LDA+SOC gives a 2D sheet of tungsten molybdenum oxide WMoO6 (+0.8% biaxial strain in its plane) (remark: doubtful) an IP of 8.5 eV. GGA-PBEsol gives the europium silver gold arsenide Eu2AgAuAs2 (No. 187) (+3% uniaxial strain along [1-100]) a V/N of 23 Å³ per atom. HSE gives Ti2HfTaC2N2 (C2/m) a DOS within ~0.4 eV of EF of 0.265 states/eV per atom. GGA-PBEsol predicts that SnGe4C (Cm) (-1% uniaxial strain along [001]) has a calculated Eg of 0.0 eV. HSE gives Al6NP3As2 (No. 6) a calculated minimum vertical band gap of 0.804 eV. HSE06+BSE gives C2H8FN4O4P (No. 9) (-1.5% uniaxial strain along [001]) a binding energy of the lowest zero-momentum exciton of 3.016 eV, a photon energy of the first optically allowed exciton resonance of 4.808 eV and an index of refraction at 589 nm (excitons included) of 1.697. RPA@r²SCAN gives Rb2HCl (P4/mmm) (remark: doubtful: it includes the strain energy of another functional's geometry) a heat of formation of -1.2 eV atom⁻¹. HSE03 gives the chromium molybdenum nitride CrMoN2 (No. 123) (remark: doubtful: the run may have ended in a false, metastable or unconverged electronic or spin state) a highest spin magnetic moment among all atomic sites of 2.772 μ_B. DFT-LDA gives PtAgCu2 (Pmm2) (remark: doubtful: it includes the strain energy of another functional's geometry) a heat of formation of 0.1 eV atom⁻¹. GGA-PBEsol gives the Sr-Mg-Al compound Sr2MgAl3 (No. 8) a B0 of 41 GPa. MACE-MPA-0 (machine-learned potential) gives Cd5Zn2Se3Te4 (R3m) an elastic constant C44 of 12.30 GPa, an isotropic Poisson ratio (VRH) of 0.336, a longitudinal wave speed cL in a polycrystal of 3.314 km s⁻¹, an isotropic aggregate VS of 1.647 km s⁻¹ and a θD from the mean sound velocity of 173.5 K. rev-vdW-DF2 predicts that MoO3 (Cmcm) (+1.6% biaxial strain in the (100) plane) (remark: doubtful: the gap is so narrow that the bands may be crossed or inverted) has a calculated Eg of 0.0 eV. Experiment gives unstrained MoO3 (Pnma) a band gap of 2.9 eV. r²SCAN predicts that ZrCuAl (Imma) (+3% uniaxial strain along [010]) has a calculated Eg of 0.0 eV. HISS gives TiV4Mo (Cmmm) a V/N of 14 Å³ per atom. HSE gives stannite Cu2HgGeS4 (No. 121) (+2% uniaxial strain along [100], other dimensions held) a calculated minimum vertical band gap of 1.086 eV, a strain energy per atom of 2.447 meV atom⁻¹ and an axial stress under uniaxial loading (tensile positive) of 1.925 GPa. Experiment gives unstrained Cu2HgGeS4 (high-temperature orthorhombic, Pmn21) a band gap of 1.6 eV. mBEEF gives SeO2Br2 (P4/mmm) (on the lattice of TeO2Br2) a DOS within ~0.2 eV of EF of 0.690 states/eV per atom.